First-principles data

Ru in P6_3/mmc, ordered alloy formed by replacing 1 out of every 16 Ru atoms with Co, neutral Ru15Co cell of symmetry P-6m2 by PBEsol (remark: may be of another magnetic state) → mean lattice constant a (of the host's cell) 2.680 Å, mean lattice constant c (of the host's cell) 4.226 Å
W in Im-3m, ordered alloy formed by replacing 1 out of every 16 W atoms with Pb, neutral W15Pb cell of symmetry Pm-3m by PBEsol → mean lattice constant a (of the host's cell) 3.178 Å
Ge in Fd-3m, ordered alloy formed by replacing 1 out of every 32 Ge atoms with Si, neutral Ge31Si cell of symmetry I-43m by RPBE → mean lattice constant a (of the host's cell) 5.804 Å
Cu in Fm-3m, ordered alloy with As on 1 of 16 Cu sites, neutral Cu15As cell of symmetry Im-3m by r²SCAN → mean lattice constant a (of the host's cell) 3.604 Å